DFT results

We ran r2SCAN on Cu6 K1 Na1 S4 [R-3m, No. 166] and found that its density is 3.53 g/cm³, its energy above competing phases is 30 meV/atom and its cohesive energy is 3.63 eV/atom.
When ZnAlNOF6 [Imma] is calculated with r2SCAN+rVV10, the density is 3.23 g/cm³, the energy above competing phases is 44 meV/atom and the cohesive energy is 4.30 eV/atom.
When K2 Mg1 O7 V2 [P-421m, No. 113] is calculated with r2SCAN+U, the density is 2.63 g/cm³ and the energy above competing phases is -3 meV/atom.
We ran r2SCAN on Al2 O4 Pb1 [Ama2, No. 40] and found that its density is 5.42 g/cm³ and its cohesive energy is 5.77 eV/atom. Experiment gives Al2 O4 Pb1 (P21) a density of 5640 kg/m³.
We ran PBEsol on MgZr4N6 [C2/m] and found that its density is 5.65 g/cm³ and its energy above competing phases is 43 meV/atom.
We ran r2SCAN+U on V2Mo2O11 [C2] and found that its density is 3.87 g/cm³ and its energy above competing phases is 24 meV/atom.
When Ge1 Te1 [Cmc21, No. 36] is calculated with r2SCAN+D4, the density is 4.88 g/cm³ and the energy above competing phases is 134 meV/atom. In experiments on Ge1 Te1 (R3m), the density is 6.14 g/cm³.
When Ca4 Ru1 Si1 [Cm, No. 8] is calculated with r2SCAN, the density is 2.62 g/cm³ and the cohesive energy is 3.47 eV/atom.
We ran r2SCAN on Al1 In1 N2 [Pna21, No. 33] and found that its density is 5.54 g/cm³, its energy above competing phases is 14 meV/atom and its cohesive energy is 4.74 eV/atom.
When Ga2 O8 Pd5 [C2/m, No. 12] is calculated with r2SCAN, the density is 7.15 g/cm³, the energy above competing phases is 54 meV/atom and the cohesive energy is 4.27 eV/atom.
We ran r2SCAN+U on NiHfO3 [R-3] and found that its density is 8.37 g/cm³ and its energy above competing phases is 112 meV/atom.
When BaLaAlO4 [P212121] is calculated with r2SCAN, the density is 5.83 g/cm³, the energy above competing phases is -12 meV/atom and the cohesive energy is 6.40 eV/atom.
When As3 S3 Tm4 [P4mm, No. 99] is calculated with r2SCAN, the density is 7.78 g/cm³, the energy above competing phases is 68 meV/atom and the states at Fermi level is 0.13 per eV per atom.
We ran r2SCAN on N4 Si2 Ta1 [P63/mmc, No. 194] and found that its density is 6.44 g/cm³, its energy above competing phases is 104 meV/atom and its cohesive energy is 6.38 eV/atom.
When Li8 N12 W6 Zr1 [P-31m, No. 162] is calculated with r2SCAN, the density is 9.37 g/cm³, the energy above competing phases is 6 meV/atom and the cohesive energy is 5.49 eV/atom.
When ZrTc4Ge3 [Im-3m] is calculated with r2SCAN, the density is 9.87 g/cm³, the energy above competing phases is 202 meV/atom, the cohesive energy is 5.48 eV/atom and the states at Fermi level is 0.73 per eV per atom.
We ran r2SCAN+rVV10 on InAl3As4 [Pmn21] and found that its density is 4.30 g/cm³, its energy above competing phases is 7 meV/atom and its cohesive energy is 3.80 eV/atom.
We ran LDA on B1 Be4 Fe1 [R3m, No. 160] and found that its density is 4.00 g/cm³ and its states at Fermi level is 0.62 per eV per atom.
When Ba4 Ge2 N5 Na1 O1 [P-1, No. 2] is calculated with r2SCAN, the density is 5.45 g/cm³, the energy above competing phases is 23 meV/atom and the cohesive energy is 4.31 eV/atom.
When Mg1 N4 Si1 W1 [R-3, No. 148] is calculated with r2SCAN, the density is 5.32 g/cm³, the energy above competing phases is 163 meV/atom and the cohesive energy is 5.67 eV/atom.
We ran r2SCAN on Ge1 Hg1 Na2 S4 [Pmn21, No. 31] and found that its density is 3.65 g/cm³, its energy above competing phases is 35 meV/atom and its cohesive energy is 3.06 eV/atom.
We ran r2SCAN on Ga2 K1 P3 Zn1 [Ama2, No. 40] and found that its density is 3.61 g/cm³, its energy above competing phases is 75 meV/atom and its cohesive energy is 3.07 eV/atom.
When Al1 Cr2 Ge3 [C2, No. 5] is calculated with r2SCAN, the density is 6.60 g/cm³, the energy above competing phases is 155 meV/atom, the cohesive energy is 3.63 eV/atom and the states at Fermi level is 0.30 per eV per atom.
When Ba4 Bi3 Hg1 O12 [R-3c, No. 167] is calculated with r2SCAN+rVV10, the density is 8.19 g/cm³, the energy above competing phases is -32 meV/atom, the cohesive energy is 4.53 eV/atom and the states at Fermi level is 0.06 per eV per atom.